Computed values

According to MACE-MPA-0 (machine-learned potential), Hf3ZrC [Pm-3m] (remark: without LO-TO splitting) has a highest zone-center phonon of 418 cm⁻¹. At the r2SCAN level, intermetallic Fe2RuAl3 [P4/mmm] (remark: doubtful: it relaxed to a cell whose proportions differ from the given one's by over 8%) shows a magnetic moment of 0.67 μB per atom.